Calculated properties

[r²SCAN with HSE06 band edges] Zn3MgSe4 [P-43m], point defect Ar_{i}, chemically ordered alloy, growth conditions giving the lowest formation energy, Δμ(Ar) = 0 eV with respect to elemental Ar (remark: a lower state may be missing; an unsure finite-size correction; not checked against measurements): defect formation energy at the valence band maximum (q = +3) = 2.60 eV
[HSE06] YAG (yttrium aluminium garnet), point defect P_{O}, μ_i = μ_i(pure element) for every species (remark: an unsure finite-size correction; not checked against measurements): defect formation energy at the valence band maximum (q = +7) = -8.48 eV